Simulation summary

| formula | space group | case | method | remark | result |
|---|---|---|---|---|---|
| IrCl(CO)2 + H2O → IrH(OH)Cl(CO)2 (gas phase, oxidative addition) | - | - | ωB97M-V//ωB97X-D3(BJ) | this method missed its lab check on activation energies | ΔH‡(298 K) relative to separated reactants on the singlet surface 32.2 kJ/mol |
| HfF4 adsorbed on dried amorphous SiO2, with strained, exposed Si and 1.4 free OH per nm² | - | coverage 0.69 per nm², reacted: split into HfF2 (on O) and 2 × F (on Si), 2 Hf-F bonds opened | RPBE-D3//r2SCAN+rVV10 | the same calculation in r2SCAN+rVV10 missed its lab check; one small patch, and a learned potential made the glass; the surface is metastable, as it has a lower form; other products may be lower | energy change on reactive adsorption of the gas-phase molecule (negative if exothermic) -3.95 eV |
| clean Mo(110) surface | - | reaction GaMe3 → C3H8Ga* + H* (by C-H scission; GaMe3 = trimethylgallium) at a full inhibitor layer of aniline (bound by aniline → C6H6N* + ½ H2; 2.6 per nm²), 1.54 nm² periodic slab model | r2SCAN+rVV10 | not checked against measurements; the inhibitors move aside, over an unknown barrier | ΔE‡ relative to the separated reactants 1.31 eV; ΔE‡ (from the adsorbed state) 2.02 eV; inhibitor-induced shift in transition-state energy (inhibited minus uninhibited surface, each at its best site) 2.81 eV; reaction energy to the adsorbed products, relative to the separated reactants -0.39 eV |
| crystalline Si(110) with a nitrided SiO2 overlayer | - | O atom (bonded to 2 Si at 1.60 to 1.66 Å with an angle of 158°; 3.2 Å from the defect's centre; 0.7 Å into the amorphous SiO2 from the interface) at a Si dangling bond (backed by three Si, a centre of the Pb family) (charge -1; 0.4 Å into the Si from the interface) in a stack | r2SCAN ΔSCF on HSE06 geometries | atoms' shifts narrowly missed their lab check; one small model of the interface | change in the same atom's O 1s binding energy on introducing the defect -0.57 eV |
| hexagonal Zr4Al3 | P6/mmm, No. 191 | ideal stoichiometry | PBEsol + transition-state theory with r2SCAN vibrations | the same calculation in r2SCAN missed its lab check on diffusion in compounds; leaves out a mechanism that could be faster; a lower path may exist | Arrhenius activation energy of the c-axis mass-transport diffusion coefficient of Zr (not the tracer coefficient) at 300 °C 2.51 eV; log₁₀(Dc / cm² s⁻¹) for net Zr transport at 100 °C (non-tracer) -35.6; log₁₀(Dc / cm² s⁻¹) for net Zr transport at 300 °C (non-tracer) -23.7; log₁₀(Dc / cm² s⁻¹) for net Zr transport at 400 °C (non-tracer) -20.5 |
| amorphous HfO2 surface bearing 6.7 OH groups per nm² | - | HfCl4 adsorbed, 1.19 nm² periodic slab model | transition-state theory on optB88-vdW//r2SCAN+rVV10 | not checked against measurements; one patch of a glass that a learned potential made | Arrhenius activation energy of molecular desorption at 250 °C 2.48 eV; log10 of the molecular desorption rate constant in s⁻¹ at 150 °C -11.9; log10 of the molecular desorption rate constant in s⁻¹ at 250 °C -6.3; log10 of the molecular desorption rate constant in s⁻¹ at 350 °C -2.5; log10 of the molecular desorption rate constant in s⁻¹ at 450 °C 0.3 |
| the aqueous equilibrium [In(H2O)6]³⁺ + C9H6NO⁻ ⇌ [In(C9H6NO)(H2O)4]²⁺ + 2 H2O | - | ligand, in any protonation state: 8-hydroxyquinolinate | r2SCAN-D4/SMD//B3LYP-D4 with no outer waters | the same calculation in ωB97M-V/SMD missed its lab check; the method's mean absolute error on like measurements is 8.8 log units; a structure keeps a stray imaginary mode | common logarithm of the equilibrium binding constant at 25 °C 23.6 |
| β-Si3N4(10-10) with 4.5 NH2 and 4.5 NH per nm² | - | band of the rock of NH2 bonded to Si (6 modes per cell), 1.3 nm² cell | GGA-PBEsol | not checked against measurements | IR intensity per cell with the field normal to the surface 0.3 km/mol |
| In-Zn-O in the amorphous phase (In:Zn at. ratio 1:3) | - | H atom (neighbours Zn at 1.64 Å (which has 3 O), In at 1.84 Å (5 O); nearest O at 2.56 and 2.62 Å; H at 2.17 Å) at an O vacancy holding two H (charge 0; as two H on metals; the missing O was bonded to 2 In and 2 Zn; nearest metals Zn at 1.9 Å, Zn at 2.3 Å, In at 2.4 Å, In at 2.6 Å and Zn at 2.7 Å) | LAK on r2SCAN geometries | such values missed their lab check, which had only other elements; a learned potential made the glass; includes a lasting rearrangement of the glass | ²H quadrupole coupling constant C_Q 0.078 MHz; electric field gradient asymmetry parameter 0.23 |
| amorphous In2O3 | - | O atom (bonded to 3 In at 2.03 to 2.09 Å), defect-free, quenched sample 3 | r2SCAN with semicore states | such values missed their lab check; a learned potential made the glass | ¹⁷O quadrupole coupling C_Q (eQV_zz/h) 5.87 MHz |
| gas-phase dissociation AlH2Et⁻ → AlH2⁻ + C2H5 | - | - | ωB97M-V//ωB97X-D3(BJ) | not checked against measurements | ΔE_diss(0 K) 2.32 eV |
| amorphous indium gallium zinc oxide with an atomic ratio of In:Ga:Zn = 4:1:1 | - | O atom (neighbours Ga at 1.96 Å (which has 4 O), Zn at 2.01 Å (4 O), In at 2.05 Å (4 O); 1.81 Å from the defect) at an O vacancy (charge +2; the missing O was bonded to 3 In and 1 Ga; nearest metals Ga at 1.6 Å, In at 2.1 Å, In at 2.5 Å, In at 2.8 Å and In at 3.3 Å) | LAK on r2SCAN geometries | such values missed their lab check; a learned potential made the glass | ¹⁷O quadrupole coupling C_Q (eQV_zz/h) 4.07 MHz; electric field gradient asymmetry parameter 0.64 |
| gas-phase ion-pair dissociation e⁻ + BHBr → BH⁺ + Br⁻ + e⁻ | - | - | r2SCAN-D4//ωB97X-D3(BJ) | not checked against measurements | thermochemical threshold Eth(0 K) 10.25 eV |
| bare W(110) | - | ZrCl4 adsorbed on a full inhibitor layer of butanethiol (bound by BuSH → C4H9* + S* + ½ H2; 2.7 per nm²), 1.48 nm² cell, gas at 10 Pa | transition-state theory on optB88-vdW//r2SCAN+rVV10 | not checked against measurements; with estimated vibrations | lg θeq for molecular adsorption at 250 °C, with no reactions considered -2.8 |
| isolated neutral Xe–Au atom pair | - | most stable electronic state found, E = 0 for the dissociated atoms | scalar-relativistic Hartree-Fock | not checked against measurements | interaction energy ΔE_int at 0.4 Å 9023.4 eV; interaction energy ΔE_int at 0.45 Å 6318.3 eV; interaction energy ΔE_int at 0.5 Å 4585.2 eV; interaction energy ΔE_int at 0.6 Å 2579.8 eV; interaction energy ΔE_int at 0.7 Å 1503.1 eV; interaction energy ΔE_int at 0.8 Å 910.8 eV |
| the gas-phase dissociation ZnEt(SiMe3) → Zn(SiMe3) + C2H5 | - | - | B2GP-PLYP-D3(BJ)//ωB97X-D3(BJ) | not checked against measurements | bond dissociation energy at 0 K 2.62 eV |